Calculated properties

| Formula | Space group | Theory | Saturation magnetic polarisation J$_s$ [T] |
|---|---|---|---|
| triclinic CuPuH$_2$Cl$_8$ | P$\bar{1}$ | r²SCAN+U+rVV10 | 0.13 |